First-principles data

MoVTi₂S₈ (Pmm2, No. 25) / SCAN (remark: doubtful: it includes the strain energy of another functional's geometry) / E_f -1.14 eV per atom
Pt₅Os₄ (I4/mmm, No. 139) / TM / E_f 0.08 eV per atom
SnAl₂Se (I4̄2d, No. 122) / TM / E_f -0.13 eV per atom
Ti₃S (P6₃22, No. 182) / SevenNet-0 (machine-learned potential) (remark: doubtful: it relaxed to a cell whose proportions differ from the given one's by over 8%) / E_f -0.71 eV per atom
TaCu5 (C2/m) / DFT-PBEsol / E_f 0.10 eV per atom
PtSnS₃Te (P3m1, No. 156) / hybrid DFT (HSE06) (remark: doubtful: it includes the strain energy of another functional's geometry) / E_f -0.24 eV per atom
Cu₃FeC₆N₆ (P3̄1m, No. 162) / MACE-MPA-0 (machine-learned potential) / E_f 0.23 eV per atom
Mo₃W₂Ta₃ (Imm2, No. 44) / AM05 (remark: doubtful: it includes the strain energy of another functional's geometry) / E_f -0.09 eV per atom
Pd₂Yb (Fd3̄m, No. 227) / DFT-PBEsol (remark: doubtful: two programs disagree under PBEsol) / E_f -0.71 eV per atom
IrAg₂Br₆ (Fm3̄m, No. 225) / PET-OMat-S (machine-learned potential) / E_f -0.20 eV per atom
In₃YC₃ (P6₃/mmc, No. 194) / hybrid DFT (HSE06) / E_f 0.44 eV per atom
IrZr (Pmma, No. 51) / DFT (r2SCAN) / E_f -0.93 eV per atom
Pt₈Sc₂P (P4/mmm, No. 123) / DFT (r2SCAN) / E_f -1.00 eV per atom
Ti5Au7 (C2/m) / TM (remark: doubtful: it includes the strain energy of another functional's geometry) / E_f -0.35 eV per atom
Hf₂WZr₂C₅ (R3̄m, No. 166) / DFT (r2SCAN) / E_f -0.87 eV per atom
SnCu₄O₅ (I4/m, No. 87) / DFT (r2SCAN) / E_f -0.84 eV per atom